DFT results

We ran r²SCAN on CaZn₂(AsO₄)₂·4H₂O (Pc) and found that its formation enthalpy is -1.5 eV per atom. We ran r²SCAN on Cu2ZrTeSeS (C2/m) and found that its average Bader charge of Cu is 0.32 e, its average Bader charge of Zr is 1.89 e, its average Bader charge of Te is -0.76 e, its average Bader charge of Se is -0.91 e and its average Bader charge of S is -0.88 e. When CaRu₂Zn₂B (P4/mmm) is calculated with r²SCAN, the spontaneous magnetization is 0.047 T and the electron spin polarisation at εF is -19 %. When Tb₃CuSnS₇ (P6₃) is calculated with r²SCAN (remark: 4f levels left out), the energy above the convex hull is 1 meV per atom, the density is 5.69 g/cc and the heat of formation with spin-orbit effects included is -1.671 eV per atom. In the lab, Tb3CuSnS7 (P63) shows a density of 5.79 g/cm³ (hexagonal, X-ray density). When BiSnSbO6 (P-31c) is calculated with r²SCAN, the in-plane (ab) electron effective mass is 0.40 m₀ and the effective electron mass in the c direction is 0.75 m₀. We ran r2SCAN+rVV10 on 1T-CrS₂ and found that its reflection dip wavelength λ_dip is 720 nm and its R at the reflectance dip is 26 %. When CeCuGa₃ (I4mm) is calculated with r²SCAN, the D(EF) is 0.42 per eV per atom. When K2PI5 (I4mm) is calculated with HSE06, the theoretical band-gap energy is 2.4 eV. We ran r²SCAN on EuAsO₂Cl (P2₁/m) and found that its fully spin-polarised energy range at the top of the valence band is 3.33 eV and its conduction band edge splitting ΔEc between spin channels is 0.07 eV. When LaYCu₄Sn₄ (P4mm) is calculated with r²SCAN, the density is 7.61 g/cc. We ran r²SCAN on CoNi6Sn (P-6m2) and found that its net magnetization is 0.6 μB per atom. We ran r²SCAN on HfZrZn₂Al (Amm2) and found that its distance between nearest zinc atoms is 2.50 Å, its minimum Zn–Al interatomic distance is 2.61 Å, its minimum Hf–Zn interatomic distance is 2.85 Å and its minimum Zr–Zn interatomic distance is 2.86 Å. We ran r²SCAN on SrCo2GeP (I4mm) and found that its shear modulus μ is 53.5 GPa, its modulus of elasticity in tension is 133 GPa, its Poisson coefficient is 0.24, its density is 5.99 g/cc, its hydrostatic bulk modulus is 81.0 GPa and its A^U is 1.0. When MnNiIr2 (I4/mmm) is calculated with r²SCAN, the D(EF) is 0.80 per eV per atom. We ran r2SCAN+rVV10 on SbP₂O₆F₂ (P-3) and found that its in-plane (ab) electron effective mass is 5.5 m₀ and its effective electron mass in the c direction is 40 m₀. When C₁₂H₈CdN₈S₂ (P-1) is calculated with r2SCAN+rVV10, the average Bader charge of Cd is 1.29 e, the average Bader charge of C is 0.50 e, the average Bader charge of N is -1.09 e, the average Bader charge of H is 0.13 e and the average Bader charge of S is 0.17 e.